Computed values

We ran r²SCAN on cubic Ni$_{2}$MnZr [Fm$\bar{3}$m] and found that its energy of formation is -0.31 eV/atom.
We ran r²SCAN+rVV10 on hexagonal AuNaTe [P6$_{3}$/mmc] and found that its energy of formation is -0.58 eV/atom.
When monoclinic CoFeB$_{4}$ [P2$_{1}$/m] is calculated with PBE, the energy of formation is -0.20 eV/atom.
We ran r²SCAN+U+rVV10 on orthorhombic MoMnTeO$_{6}$ [P2$_{1}$2$_{1}$2] and found that its energy of formation is -1.74 eV/atom.